{"formula": "a-InGaZnO4 model prepared by cooling at 3 K/ps", "case": "O atom (neighbours Zn at 1.85 Å (which has 3 O), In at 2.10 Å (4 O), Ga at 2.14 Å (5 O), In at 2.19 Å (6 O); 2.54 Å from the defect) at an O vacancy with one H 2.8 Å away (charge 0; as H on metal; the missing O was bonded to 1 Ga and 3 Zn; the metals nearest to the vacant site are Zn at 1.9 Å, In at 2.2 Å, Zn at 2.6 Å, Zn at 2.7 Å and Zn at 3.1 Å)", "xc": "HSE06 on r²SCAN geometries", "remark": "a learned potential made the glass; it may ionize in a larger cell; this form is never the stable one in HSE06", "s-orbital spin population in the atom's PAW sphere [electrons]": 0.006, "np↑ − np↓ within the atomic PAW sphere [electrons]": 0.042}
{"formula": "α-aluminum oxide", "sg": "R-3c, No. 167", "case": "interstitial Co, charge 0, spin 1/2, about C1 symmetry, nucleus: Co with 4 O at 1.91 to 2.24 Å and 1 Al at 2.07 Å, part of the defect and with the most spin", "xc": "r²SCAN on HSE06 geometries", "remark": "transition-metal guests' couplings missed their lab check; this charge is never the stable one; the orbital term is left out, and may be large; in a test radical the isotropic part was over 25% off the all-electron value", "⁵⁹Co isotropic hyperfine parameter a [MHz]": -483, "axial hyperfine interaction constant b for Co-59 (A∥ = a + 2b) [MHz]": -159}
{"formula": "ZrSSe/ZrSe2 heterobilayer (ZrSSe on top, ordered Se-Zr-S from the bottom) under interlayer sliding from AbC AbC to AbC BcA stacking", "case": "stacking sequence read from the bottom up, capital letters denote anions, lattice-matched by strain", "xc": "LDA", "remark": "not checked against measurements; rough, as the gap is nearly or fully closed", "change in the electrostatic potential offset (upper vacuum plateau minus lower) [mV]": -9.1, "switchable 2D polarisation (half the magnitude of the change in vertical dipole per unit area) [pC/m]": 0.040, "interlayer sliding barrier out of the AbC AbC stacking [meV per unit cell]": 56.45, "areal energy barrier to sliding, leaving the AbC AbC stacking configuration [meV Å⁻²]": 4.807, "sliding barrier relative to AbC BcA stacking [meV per unit cell]": 0.60, "peak interlayer shear stress out of AbC AbC stacking [MPa]": 784}
{"formula": "the reaction Ir(C2H4)2(Cp)* → Ir(C2H4)(Cp)* + C2H4* on Ir(211) precovered with 4.4 CO per nm²", "case": "1.82 nm² cell", "xc": "rev-vdW-DF2", "remark": "this method missed its lab check on clean surfaces' barriers; an adsorbate's ring lies on the surface, and has nearly left its metal; the barrier may be far too high, as the path may not begin at the reactant's lowest pose", "activation energy from the adsorbed reactant [eV]": 0.84, "reverse barrier referenced to the products adsorbed separately [eV]": 1.95}